DFT results

trigonal InGaAlP₃ (P3m1, trigonal) by GW (G0W0@LDA) → calculated Eg (direct) 1.865 eV
rhombohedral Li₆SbBi (R3̄m, rhombohedral) by GW (G0W0@PBE) → calculated energy band gap 1.07 eV
orthorhombic In₃P₂As (C222, orthorhombic) by PET-MAD-S 1.6 (machine-learned potential) → atomic volume 26.6 Å³ per atom
monoclinic TiPt₂CoSi₄ (Pm, monoclinic), -1.5% uniaxial strain parallel to [010] by PBE → lattice parameter along the a axis 5.486 Å, length of lattice vector b 3.439 Å, c-axis lattice parameter 6.188 Å, mass density 8.668 g/cm³, mean nearest-neighbour distance 2.402 Å, distance from cobalt to the closest atom in its first coordination shell 2.326 Å